{"formula": "orthorhombic GaAlGeO5", "sg": "Cmc2_1", "xc": "r2SCAN", "Ga2GeO5–Al2GeO5 mixing energy (Cmcm endmembers as reference) [meV atom⁻¹]": 5.74}